ScPtGa (space group No. 62) | r2SCAN with spin–orbit coupling + Boltzmann transport (remark: the same calculation in r2SCAN missed its lab check) | phonon-limited resistivity at 373 K (along a): 30.3 μΩ cm | phonon-limited resistivity at 373 K (along b): 37.9 μΩ cm | phonon-limited resistivity at 373 K (along c): 65.1 μΩ cm | phonon-limited resistivity at 373 K (averaged over directions): 40.2 μΩ cm